Calculated properties

Q: What does DFT-PBEsol give for the band of the Si-O stretch of O bonded to Hf and Si (mixed with the Si-O stretch of OH bonded to Si; antisymmetric Hf-O stretch of O bonded to Hf and Si; the lower in wavenumber of 2 such; one mode per cell) at the reacting site after the step O-H* + O-HfCl3* → (O)2HfCl2* + HCl (earlier: HfCl4 binds at O-H and loses Cl as HCl) on amorphous SiO2 with a surface OH density of 4.1 nm⁻² (in-plane cell area of 1.5 nm²) (remark: such values missed their lab check in r2SCAN+rVV10; one small patch, and a learned potential made the glass; the product may have lower forms)?
A: The harmonic normal-mode frequency is 966 1/cm.